Q: What does HSE give for a Fe interstitial in GaN (gallium nitride) (charge +3, spin 5/2, about C3v symmetry, nucleus: Ga with 4 N at 1.88 to 2.06 Å and 1 Fe at 2.54 Å, 2.54 Å from the atom with the most spin, mean of 3 alike) (remark: the sign means little, as η is near 1)?
A: The ⁶⁹Ga quadrupole coupling constant is -43.6 MHz and the asymmetry of the EFG tensor is 0.91.